optB88-vdW//rev-vdW-DF2 gives Sc(Me-amd)3 adsorbed on Al/Sc-terminated Al3Sc(111) precovered with 10.3 Sc per nm² (2.03 nm² cell, Me-amd: N,N'-dimethylacetamidinate) (remark: the same calculation in rev-vdW-DF2 missed its lab check on clean surfaces; the surface itself rearranges) an E_ads (negative if bound) of -7.31 eV and a shift in adsorption energy vs. the clean surface (positive if weaker) of -4.53 eV.
LAK on r2SCAN geometries gives an O atom (bonded to 2 In and 2 Zn; 2.94 Å from the defect) at an O vacancy (charge +2; the missing O was bonded to 4 In; nearest metals In at 2.3 Å, In at 2.4 Å, In at 2.4 Å, Zn at 2.8 Å and In at 3.3 Å) in amorphous multicomponent oxide with In, Ga and Zn cations in a mole ratio of 1:1:2 (remark: such values missed their lab check; a learned potential made the glass; includes a lasting rearrangement of the glass) a ¹⁷O NMR quadrupolar coupling parameter C_Q of -2.84 MHz.
r2SCAN ΔSCF on r2SCAN+rVV10 geometries gives an O atom (bonded to H and C, and to Cu of the surface; donating an H bond to O) of intact adsorbed iPrOH on clean Cu2O(111) (coverage 0.81 per nm²) (remark: not checked against measurements; another termination may be more stable; the surface is metastable, as it has a lower form; includes a rearrangement of the slab) an oxygen 1s core-level binding-energy shift relative to O bonded to H and C in gaseous iPrOH of 0.08 eV, an initial-state part of the O 1s shift (relative to O bonded to H and C in gaseous iPrOH) of 2.50 eV and a final-state (screening) part of the O 1s shift (relative to O bonded to H and C in gaseous iPrOH) of -2.42 eV.
rev-vdW-DF2//r2SCAN+rVV10 gives XeF2 on clean monoclinic HfO2(001) (coverage 0.95 per nm², reacted: split into Xe (on Hf) and 2 × F (on Hf), 2 Xe-F bonds opened) (remark: not checked against measurements; the surface is metastable, as it has a lower form; other products may be lower) an energy of reactive adsorption from the gas phase, negative for exothermic adsorption of -3.96 eV.
HSE06 predicts that Fe on Ga's site next to interstitial N in wurtzite GaN (P63mc) (charge +1, spin 5/2, about C1 symmetry, nucleus: Fe with 5 N at 1.90 to 2.03 Å, part of the defect and with the most spin) (remark: a state with opposed spins is lower; not HSE06's ground state) has a net spin within the atom's Voronoi cell of 3.751 electrons, a l = 0 projected spin population in the atom's PAW sphere of 0.020 electrons, a p-orbital spin population in the atom's PAW sphere of 0.074 electrons and a d-orbital spin population in the atom's PAW sphere of 3.581 electrons.
PBEsol ΔSCF on r2SCAN+rVV10 geometries predicts that a surface O atom (bonded to 2 Al, and to Mg of the adsorbate; level with the adsorbate-free surface's top heavy atom; one of 2 alike) beside the adsorbed product of the step O-H* + O-Mg(C5H5)* → (O)2Mg* + CpH (earlier: MgCp2 binds at O-H and loses Cp as CpH) on hydroxylated α-Al2O3(0001) termination with 15.3 μ-OH/nm² (coverage 0.73 per nm²) (remark: its lab check passed, but had no case like this; the product may have lower forms) has an O 1s core-level binding energy (CLBE, from the surface's pre-adsorption vacuum level, aligned to one measured peak) of 533.53 eV and an O 1s chemical shift referenced to the substrate's own O 1s line of -0.82 eV.
r2SCAN on HSE06 geometries gives a B-on-Al substitution neighboring a N vacancy (BAl–VN) in wurtzite AlN (charge 0, spin 1/2, about Cs symmetry, nucleus: Al with 3 N at 1.89 to 1.90 Å, 3.36 Å from the atom with the most spin) (remark: the isotropic part lacks core polarization) an isotropic component of the aluminum-27 hyperfine interaction of 38.0 MHz and a ²⁷Al anisotropic hyperfine constant b (A∥ = a + 2b) of 5.16 MHz.
rev-vdW-DF2 predicts that HI* dissociation into H* and I* on C6H6-covered Mo(110) (C6H6 coverage 1.7 nm⁻²) (1.75 nm² cell) (remark: this method missed its lab check on clean surfaces' barriers; the clean surface was searched harder than the layer; the clean surface's cell may differ in width; the clean surface's value is doubtful) has a change in apparent activation energy relative to the clean surface, both measured from the gas phase of 0.01 eV.
HSE06 gives a Hg-on-Si substitution (HgSi) in quartz (SiO2) (P3_221, trigonal) (charge -1, spin 1/2, about C2 symmetry, nucleus: Si with 4 O at 1.58 to 1.64 Å, 3.38 Å from the atom with the most spin, mean of 2 alike) (remark: the isotropic part lacks core polarization) an eigenvalue of A(²⁹Si) closest to zero of 4.69 MHz, a middle principal silicon-29 HFC value by magnitude of 8.48 MHz and a largest-magnitude principal component of A(²⁹Si) of 8.71 MHz.
rev-vdW-DF2//r2SCAN+rVV10 predicts that the reaction H(g) + CH3* → CH4(g) (abstraction by a radical) at a surface Si atom on 3C-SiC(001)-2x1, H-covered except at the site (a neighbouring Si bears H, 1.52 nm² cell) (remark: r2SCAN+rVV10 missed its lab check on barriers; a higher saddle may lie on the way) has a saddle-point energy relative to the separated reactants of 0.54 eV and a reverse barrier from the adsorbed products of 2.02 eV.
HSE06 gives a vanadium-on-Ti substitution in rutile (TiO2) (charge 0, spin 1/2, about C2v symmetry, nucleus: O with 2 Ti at 1.90 to 1.98 Å and 1 V at 1.96 Å, 1.96 Å from the atom with the most spin, mean of 4 alike) (remark: its structure isn't quite that of the measured centre) an isotropic part of the ¹⁷O hyperfine tensor of 3.66 MHz, a ¹⁷O dipolar hyperfine coupling T (A∥ = a_iso + 2T) of -3.84 MHz, a ¹⁷O C_Q of -1.95 MHz, an EFG asymmetry parameter η of 0.81, a net spin within the atom's Voronoi cell of 0.012 electrons and a l = 0 projected spin population in the atom's PAW sphere of -0.001 electrons.
optB88-vdW//rev-vdW-DF2 predicts that Mo(CO)6* → Mo(CO)5* + CO* on tetragonal MoSi2(112) (Si-terminated) with 4.8 H/nm² preadsorbed (1.65 nm² cell) (remark: the same calculation in rev-vdW-DF2 missed its lab check on clean surfaces' barriers; it binds differently on the clean surface) has a change in apparent activation energy relative to the clean surface, both measured from the gas phase of 0.04 eV.
HISS predicts that V_O near the m-HfO2(001)/a-SiO2 interface (0.8 Å into the monoclinic HfO2 from interface 2, at a site bonded to 2 Hf, Fermi level at the VBM of monoclinic HfO2, against O2 molecules) (remark: one site in one model; a lower state of another sort isn't counted; not checked against measurements) has a defect formation energy in charge state +2 of -2.39 eV.
r2SCAN gives Au diffusing interstitially in ZrSiO4 (I4_1/amd, tetragonal) (path: the lowest for long-range travel along one line, charge +1) (remark: not checked against measurements) a lowest principal component of the activation elastic dipole tensor, transition state minus the orientation average of the ground state (positive if the crystal expands) of -2.2 eV, an intermediate principal value of the saddle-point elastic dipole tensor relative to the orientation-averaged ground state (positive = expansive) of -1.1 eV and a maximum eigenvalue of the elastic dipole difference P_saddle − ⟨P_gs⟩, with ⟨ ⟩ the average over orientations (positive = expansive) of 2.6 eV.
r2SCAN gives substitutional Te on the Si site at the 90° Shockley partial dislocation in Si (Fd-3m, cubic) (Burgers vector 1/6⟨112⟩, line along ⟨110⟩, glide plane (111), core structure: glide set, with the single-period reconstruction, one defect per 15.4 Å of line) (remark: not checked against measurements) a core-site defect level (+1/0) above bulk E_v of 0.22 eV, a charge transition level ε(+2/+1) in the bulk, relative to the VBM of 0.42 eV and a charge transition level ε(+1/0) in the bulk, relative to the VBM of 0.67 eV.
RPBE predicts that Ni diffusion along the coincidence interface of Cu(111) with β-Si3N4(0001) (matched at 9:1 surface cells, rotated by 0°, Si3N4 strained by -0.3% and -0.3%) (remark: the same calculation in r2SCAN missed its lab check; an idealized interface) has a [-101] diffusion activation energy, migration plus any defect formation of 1.89 eV, a [1-21] diffusion activation energy, migration plus any defect formation of 1.89 eV, a minimum activation energy over directions, referenced to bulk diffusion of -0.09 eV and a ΔQ + E_seg for the direction of lowest activation energy, with ΔQ = Q_gb − Q_bulk of -0.29 eV.
LAK on r2SCAN geometries predicts that an In atom (bonded to 5 O; 3.55 Å from the defect) at an O vacancy holding one H (charge +1; as H on metal; the missing O was bonded to 4 In; nearest metals In at 2.1 Å, In at 2.1 Å, In at 2.4 Å, In at 2.5 Å and In at 3.5 Å) in amorphous In2O3 (remark: such values missed their lab check, which had only other elements; a learned potential made the glass) has a ¹¹⁵In quadrupole coupling C_Q (eQV_zz/h) of 230 MHz.
RPBE//rev-vdW-DF2 predicts that the reaction HCOOH* → CHOH* + O* on Rh(111) precovered with 1.3 hfac per nm² (1.57 nm² cell, hfac: hexafluoroacetylacetonate) (remark: the barrier may be too high, as the path starts above the reactants' lowest state; the clean surface's value is doubtful; the clean surface's cell may differ in width) has a change in apparent activation energy relative to the clean surface, both measured from the gas phase of 0.01 eV.
rev-vdW-DF2//r2SCAN+rVV10 gives atomic N adsorbed on amorphous Si2N2O with 1.7 NH2, 3.4 OH and 3.4 NH per nm² (coverage 0.85 per nm²) (remark: not checked against measurements; one small patch, and a learned potential made the glass; the surface is metastable, as it has a lower form; a bond of the surface opens) an adsorption energy E_ads (negative = exothermic) of -3.01 eV and a ΔE_ads relative to ½ N2(g) of 2.14 eV.
RPBE-D3//r2SCAN+rVV10 predicts that TaCl5 adsorbed on fluorinated monoclinic ZrO2(-111), with 18.0 F per nm² (coverage 0.75 per nm², intact) (remark: not checked against measurements; the surface is metastable, as it has a lower form; a bond of the surface opens) has an adsorption energy E_ads (negative = exothermic) of -0.35 eV.
BEEF-vdW on rescaled rev-vdW-DF2 geometries predicts that In in place of one Si atom in the top plane of the Co/Si-terminated CoSi2(110) surface (remark: the same calculation in rev-vdW-DF2 missed its lab check on pure metals) has a reaction energy of In-for-Si substitution by InH3 gas, with 3/2 H2(g) and solid Si as by-products of -1.80 eV and a ΔE_seg (this site minus the equivalent site at 3.8 Å depth) of -1.78 eV.
ωB97M-V with measured sublimation enthalpies predicts that the reaction Ru(CH2CHCH2)2(cod)(g) + 3 HCHO(g) → Ru(s) + 7 C2H2(g) + 3 CO(g) + 7 H2(g) (cod: 1,5-cyclooctadiene) (remark: this method missed its lab check) has an enthalpy of reaction at 298 K of 14.66 eV.
ωB97M-V//ωB97X-D3(BJ) gives the formation of (CH3)2CHNC(CH3)2⁺ by gas-phase elimination of atomic H from the rearranged molecular ion NiPr2⁺ (parent molecule: diisopropylaminyl radical) (remark: not checked against measurements) an energy change on dissociation at 0 K of 4.71 eV.
r2SCAN+rVV10 gives the reaction In-O + NH3 → In-NH2 + H-O of one molecule with one In-O bond in a-InGaZnO4 (at one 2.12 Å bond picked for a low transition state, with the attacked In bonded to 6 O, and the leaving O to 1 Zn and 2 In at angles of 116° and 138° to the bond) (remark: this method missed its lab check on reaction energies; a learned potential made the glass; other bonds change too; the search is unsure in glasses with a metal) a reaction free energy ΔG (T = 25 °C, p = 1 bar for each gas) of 0.97 eV, a reaction free energy ΔG (T = 400 °C, p = 1 bar for each gas) of 1.63 eV and a reaction free energy ΔG (T = 900 °C, p = 1 bar for each gas) of 2.45 eV.
r2SCAN+rVV10 predicts that CoCp2 adsorbed on bare hexagonal La2O3(0001) (coverage 0.83 per nm², intact) has a d_min(C_ads-La_surf) of 3.18 angstrom, a largest adsorption-induced change in Co-C bond length of -0.032 angstrom and a largest change in C-C bond length on adsorption of 0.015 angstrom.
RPBE on rescaled r2SCAN geometries predicts that interstitial S in ZrN (Fm-3m) (S takes a site of N and pushes that atom out, under 1 bar of S2, if no compound forms) (remark: not checked against measurements; the lowest interstitial has a host atom off its site, which may take a high barrier to reach; in the undisturbed crystal it would dissolve less, bind to vacancies much more strongly and perhaps move faster; the small cell strains the interstitial, raising its energy) has a common logarithm of the equilibrium S-to-host atom ratio in solid solution at 100 °C of -67.2, a common logarithm of the equilibrium S-to-host atom ratio in solid solution at 400 °C of -39.1 and a common logarithm of the equilibrium S-to-host atom ratio in solid solution at 800 °C of -26.1.
HSE06 gives Au on Al's site in AlSb (F-43m) (remark: may be too deep) a full width at half maximum of the emission band at 300 K for electron capture at charge -1 of 0.21 eV.
optB88-vdW//rev-vdW-DF2 predicts that CH2CHCHCH2 overlayer on Ir(100) (1.19 nm² cell) has an average adsorption energy per adsorbate at a coverage of 0.8 nm⁻² (negative if bound) of -2.94 eV, an average adsorption energy per adsorbate at a coverage of 1.7 nm⁻² (negative if bound) of -2.90 eV, an average adsorption energy per adsorbate at a coverage of 2.5 nm⁻² (negative if bound) of -2.81 eV and an average adsorption energy per adsorbate at a coverage of 3.4 nm⁻² (negative if bound) of -2.74 eV.
LAK on r2SCAN geometries predicts that an In atom (bonded to 5 O; 3.86 Å from the defect) at an O vacancy holding one H (charge +1; as H on metal; the missing O was bonded to 2 In, 1 Ga and 1 Zn; nearest metals Ga at 2.1 Å, In at 2.2 Å, Zn at 2.3 Å, In at 2.9 Å and Ga at 3.5 Å) in amorphous multicomponent oxide with In, Ga and Zn cations in a mole ratio of 2:3:1 (remark: such values missed their lab check, which had only other elements; a learned potential made the glass) has a ¹¹⁵In quadrupole coupling C_Q (eQV_zz/h) of 168 MHz.
r2SCAN+rVV10 on rev-vdW-DF2 geometries predicts that an ordered monolayer of the carboxylic acid C8H8O2 (R-COOH → RCOO* + ½ H2, R = benzyl) on clean Al(111) (4.15 molecules per nm², 2 per cell) (remark: not checked against measurements) has a bare-substrate work function of 4.17 eV.
PBEsol (partly with r2SCAN force constants) + T-matrix and Boltzmann transport gives W at a substitutional site (WC) in cubic diamond (C) (charge -1, 1 unpaired electron, no free-carrier scattering, 1e20 defects/cm³) (remark: the same calculation in r2SCAN missed its lab check on dopants that give free carriers; leaves out scattering by the defect's spin or reorientation; rough, as its electronic state depends on the k-points; rough, as its distortion may be an artifact of one k-point; the force constants are rough; sensitive to a small gap between the defect's levels) a lattice contribution to the thermal conductivity at 200 K of 378 W/(m K), a lattice contribution to the thermal conductivity at 400 K of 352 W/(m K) and a lattice contribution to the thermal conductivity at 600 K of 338 W/(m K).